First-principles data

Si vacancy near the interface of Hf0.5Zr0.5O2/SiO2 on Si (001), 1.7 Å from interface 1 into the Si, upper (001) Si face in contact with SiO2, 4×Si bonds at the site, E_F at Si valence-band top, chemical potential from Si
functional: DFT (r2SCAN)
remark: one site in one model; a nearby site is lower; a lower state of another sort isn't counted; includes a wider rearrangement of the stack; not converged with the cell's size; not checked against measurements
formation energy (charge -2): 5.18 eV

Hf(NH2)Br2 adsorbed on Hf/N-terminated HfN(100)
functional: RPBE//rev-vdW-DF2
remark: the same calculation in rev-vdW-DF2 missed its lab check
formation energy (against Hf(s), HBr(g), NH3(g) and H2(g)): -4.56 eV

SiH2OC(CH3)(CHC(CH3)(O)) adsorbed on Ir(100)
functional: rev-vdW-DF2
remark: this method missed its lab check
formation energy (against CH4(g), H2O(g), SiH4(g) and H2(g)): 1.65 eV

SiH2I on Mo3Si(110) with Si termination and an I precoverage of 5.9 per nm², periodic surface cell of 1.35 square nanometres
functional: r2SCAN+rVV10//rev-vdW-DF2
remark: the same calculation in rev-vdW-DF2 missed its lab check on clean surfaces
formation energy (against SiH4(g), HI(g) and H2(g)): -0.34 eV